Computed values

Q: What does r2SCAN-L give for monoclinic Cd₇MgSe₃Te₅ (Cm)?
A: The calculated maximum bandgap in the neighbourhood of the Fermi energy is 1.044 eV and the calculated energy separation between the highest filled and lowest empty states is 1.044 eV.

Q: What does HSE06+D3(BJ) give for a neutral missing sulfur atom (site 3 of 7) in monoclinic Sn₃ZrS₇Se (Pm) (36-atom cell)?
A: The calculated maximum bandgap in the neighbourhood of the Fermi energy is 1.122 eV and the calculated energy separation between the highest filled and lowest empty states is 1.122 eV.

Q: What does hybrid DFT (HSE06) give for rhombohedral Tl₂ScCsCl₆ (R3)?
A: The calculated maximum bandgap in the neighbourhood of the Fermi energy is 4.711 eV and the calculated energy separation between the highest filled and lowest empty states is 4.711 eV.

Q: What does hybrid DFT (HSE06) give for lead substituting for strontium in monoclinic WSrO₄ (C2/c) (1 in 4)?
A: The calculated maximum bandgap in the neighbourhood of the Fermi energy is 5.471 eV and the calculated energy separation between the highest filled and lowest empty states is 5.471 eV.